DFT results

Formula & System & Method & Calculated smallest direct gap [eV] \\
\hline
okayamalite (B$_{2}$Ca$_{2}$O$_{7}$Si) & -2% uniaxial deformation along [100] & GW (G₀W₀@PBEsol) & 8.511 \\